formula & symmetry & case & experiment & theory & remark & energy of formation [eV/atom] \\
\hline
In$_{3}$GaO$_{6}$ (indium gallium oxide) & R-3 & ordered R-3 structure with 12% unlike-atom pairs & - & PBE+D3(BJ) & doubtful: it includes the strain energy of another functional's geometry & -1.60 \\
PbMoO$_{3}$Se & Amm2 & - & - & DFT-PBEsol & - & -1.26 \\
Th-Tl compound Th$_{2}$Tl & I4/mcm & - & - & SevenNet-l3i5 (machine-learned potential) & - & -0.10 \\
SiO2 & Pccn & - & SiO2 (alpha quartz, P3121): formation enthalpy -910.94 kJ/mol & MACE-MPA-0 (machine-learned potential) & - & -2.96 \\
Mo3B & Cmcm & - & - & DFT-PBEsol & - & -0.21 \\
TaReS$_{4}$ (tantalum rhenium sulfide) & P-6m2 & - & - & DFT-r2SCAN & doubtful: it includes the strain energy of another functional's geometry & -0.78 \\
Li2HfWO6 & R3 & - & - & DFT-PBEsol & doubtful: it includes the strain energy of another functional's geometry & -2.66 \\
SnMgSi2O6 & C2/c & - & - & DFT-PBEsol & - & -2.52 \\
GaSc$_{2}$N$_{3}$ (gallium scandium nitride) & P3m1 & - & - & MACE-MPA-0 (machine-learned potential) & - & -1.30 \\
In$_{4}$P$_{2}$AsSb & Cm & - & - & DFT-PBE & - & -0.18 \\
SnSiO$_{4}$ & I-4 & - & - & PW91 & - & -2.05 \\
InB$_{7}$N$_{8}$ & Imm2 & - & - & MACE-MPA-0 (machine-learned potential) & doubtful: it includes the strain energy of another functional's geometry & -0.53 \\
Au-Bi compound AuBi$_{3}$ & P4/mmm & - & - & DFT (LDA) & - & 0.15 \\
SiSn & Pm-3m & - & - & DFT-PBE & - & 0.48 \\
CuBiPCl & P3m1 & - & - & PBE+D3(BJ) & - & -0.20 \\
KLaSnRuO6 & F-43m & - & - & DFT-PBEsol & - & -1.89 \\
CaAl2HfO6 & P4/mmm & - & - & revPBE & - & -2.66 \\
SnSi$_{3}$O$_{8}$ & Pmm2 & - & - & DFT-PBEsol & doubtful: it includes the strain energy of another functional's geometry & -2.42 \\
boron nitride & P6$_{3}$/mmc & NiAs-type input structure & BN (hexagonal, P63/mmc): formation enthalpy -254.4 kJ/mol (298 K) & DFT (LDA) & doubtful: it includes the strain energy of another functional's geometry & 0.14 \\
Mg2Zn5O7 & R3m & - & - & DFT-r2SCAN & - & -2.01 \\
Sn$_{2}$AsPCl$_{2}$ & - & two-dimensional (2D) nanosheet & - & DFT-r2SCAN & - & -0.45 \\
Ga$_{4}$Al$_{4}$N$_{7}$As & Pm & - & - & PBE+D3 & doubtful: it includes the strain energy of another functional's geometry & -0.72 \\
Ca$_{4}$AlGa$_{3}$Si$_{4}$H$_{4}$ & P3m1 & - & - & MACE-MPA-0 (machine-learned potential) & - & -0.42 \\
ilmenite-type magnesium metagermanate & R-3 & - & MgGeO3 (phase not stated): formation enthalpy -1208.3 kJ/mol, or -2.5046 eV/atom (298 K) & DFT-PBEsol & - & -2.27 \\
barium aluminum niobate & P4/mmm & - & - & DFT-PBEsol & - & -3.00 \\
Zn2AsBr & R-3m & - & - & MACE-MPA-0 (machine-learned potential) & - & -0.28 \\
CaAl2TiO6 & I-42m & - & - & RPBE & - & -2.63 \\
Ba$_{2}$Fe$_{7}$Cd$_{3}$O$_{14}$ (barium iron cadmium oxide) & C2/m & - & - & PBE+U & - & -1.64 \\
Nb2W2SSe7 & Pm & - & - & PBE+D3(BJ) & - & -0.74 \\
HfTi$_{3}$CN & Amm2 & - & - & PET-OMAD-S (machine-learned potential) & - & -1.07 \\
Zn-Sn-Bi compound ZnSnBi$_{2}$ & R3m & - & - & LDA+SOC & doubtful: it includes the strain energy of another functional's geometry & 0.14 \\
Sr$_{2}$SbNbTe$_{6}$ & P-3m1 & - & - & LAK & doubtful: it includes the strain energy of another functional's geometry & -0.51 \\